Calculated properties

CaAlGe2 in P-3m1, No. 164 / linear response in r²SCAN / dimensionless e-ph coupling constant 0.13
Ca3IrSi3 in Cmcm, No. 63 / linear response in r²SCAN / dimensionless e-ph coupling constant 0.35